{"formula": "CsNaTlBi", "sg": "R3m", "xc": "r2SCAN+D4", "V/N [Å^3/atom]": 41.5}
{"formula": "tetragonal CuAg4Ba2Ge3", "sg": "P-4m2, tetragonal", "xc": "PBEsol", "enthalpy of formation [eV atom⁻¹]": -0.26}
{"formula": "monoclinic ordered AgCNTe0.75S0.25", "sg": "Pm, monoclinic", "case": "+4.5% biaxial strain in the (001) plane", "xc": "evGW0@r2SCAN", "remark": "doubtful", "imaginary refractive index (589 nm)": 0.000}
{"formula": "FeCo3", "sg": "P63/mmc", "xc": "PBEsol", "V/N [Å^3/atom]": 10.6}
{"formula": "trigonal FePtPdTe6", "sg": "P312, trigonal", "xc": "BLYP", "net spin moment [μ_B/atom]": 0.07}
{"formula": "tetragonal PbCa3Se4", "sg": "P4/mmm, tetragonal", "xc": "vdW-DF-cx", "direction-averaged hole mass mh (harmonic mean) [m_e]": 0.174, "G_VRH [GPa]": 32.55, "E_VRH [GPa]": 80.84, "C11 [GPa]": 94.89, "C12 [GPa]": 45.73}
{"formula": "rhombohedral RbSbSeTe", "sg": "R3m, rhombohedral", "xc": "HSE06", "remark": "doubtful", "direction-averaged hole mass mh (harmonic mean) [m_e]": 0.754}
{"formula": "Ba2PtNiSb2", "sg": "P-6m2", "xc": "PBEsol", "C13 [GPa]": 31.86, "C33 [GPa]": 75.60, "C44 [GPa]": 24.89, "largest local magnetic moment (spin contribution) [Bohr magnetons]": 0.161, "Hill-averaged Poisson ratio": 0.324, "longitudinal wave velocity of the polycrystalline aggregate [km/s]": 3.507}
{"formula": "tetragonal IrMoTiO9", "sg": "P4mm, tetragonal", "xc": "SevenNet-l3i5 (machine-learned potential)", "lowest ω_opt(Γ) (< 0 if imaginary) [cm-1]": -203.0}
{"formula": "triclinic C16H22O8", "sg": "P-1, triclinic", "case": "at 3 GPa", "xc": "evGW@r2SCAN", "theoretical band gap [eV]": 5.92}
{"formula": "BaPd2Sb2", "sg": "I4/mmm", "case": "+3.6% uniaxial strain along [100], other dimensions held", "xc": "PBEsol+DMFT", "maximum PM-phase persistent d-shell moment [Bohr magnetons]": 0.016, "instantaneous d-shell moment (maximum over sites) [Bohr magnetons]": 0.652, "quasiparticle mass enhancement factor m*/mb": 1.015}
{"formula": "tetragonal Ni2HfSi2", "sg": "I4/mmm, tetragonal", "case": "-1.5% uniaxial strain along [100]", "xc": "PBEsol+DMFT", "theoretical band gap [eV]": 0.00}